Task: estimate the transition-state theory on r²SCAN+rVV10 result for the etch step CHF3(g) → CHF2 (on 1 Si) + F (on 1 Si) (CHF3 breaking its C-F bond) on bare Si(100), with buckled dimers (p(2×2)) (1.18 nm² cell) (remark: not checked against measurements).
Answer: log10 of the reaction rate per free site (s⁻¹) from the gas at 1 Torr and 25 °C -2.4, log10 of the reaction rate per free site (s⁻¹) from the gas at 1 Torr and 250 °C -0.6, log10 of the reaction rate per free site (s⁻¹) from the gas at 1 Torr and 600 °C 0.6, log10 k (k in s⁻¹) at 25 °C, starting from the adsorbed state 4.0, log10 k (k in s⁻¹) at 250 °C, starting from the adsorbed state 7.3 and log10 k (k in s⁻¹) at 600 °C, starting from the adsorbed state 9.0

Q: What does transition-state theory on HSE06-D3(BJ)//r²SCAN+rVV10 give for the etch step (*O)3Si(OH) + HBr(g) → (*O)3SiBr + H2O(g) (HBr replacing OH) on a-SiO2 surface, OH coverage 4.1 nm⁻² (at a site where one Si atom starts bonded to O at 1.59, O at 1.61, O at 1.64, O at 1.65 Å, 1.45 nm² cell) (remark: r2SCAN+rVV10 missed its lab check on barriers; a lower path may exist; one patch of a glass that a learned potential made; one site of one small amorphous model; the surface is metastable, as it has a lower form)?
A: The log10 of the reaction rate per free site (s⁻¹) from the gas at 1 Torr and 25 °C is -15.5, the log10 of the reaction rate per free site (s⁻¹) from the gas at 1 Torr and 250 °C is -7.7, the log10 of the reaction rate per free site (s⁻¹) from the gas at 1 Torr and 600 °C is -3.5, the log10 k (k in s⁻¹) at 25 °C, starting from the adsorbed state is -12.8, the log10 k (k in s⁻¹) at 250 °C, starting from the adsorbed state is -1.8 and the log10 k (k in s⁻¹) at 600 °C, starting from the adsorbed state is 4.2.